First-principles data

We ran r2SCAN+rVV10 on Cs2Pd3Te4 (Fmmm) and found that its cell volume per atom is 33 Å³/atom.

When Ag3Mn(IO3)6 (P-1) is calculated with DFT-r2SCAN (remark: the magnetic order is undecided), the largest atom-resolved magnetic moment is 3.30 μB, the saturation magnetization is 0.11 T and the E(lowest non-FM order) − E(FM) is -1 meV per magnetic atom.

We ran DFT-HSE06 on cubic Pb$_{2}$MgTeO$_{6}$ and found that its calculated band-gap energy is 4.2 eV.

When Ti$_{2}$AlB$_{2}$ (P$\bar{6}$m2, No. 187) is calculated with DFT-r2SCAN, the elastic shear modulus is 148 GPa and the Young's modulus of elasticity is 341 GPa.